{"compound": "Cs2NaYCl6", "space_group": "Fm-3m", "system": "at 1 GPa", "method": "revPBE", "remark": "doubtful", "hole mass (harmonic mean over directions) [m_e]": 1.756}
{"compound": "orthorhombic SnTiSrBaO₆", "space_group": "Pmmm", "system": "at 7.5 GPa", "method": "PET-OMat-S+D3(BJ) (machine-learned potential)", "remark": "without LO-TO splitting", "highest zone-center phonon frequency [cm-1]": 803}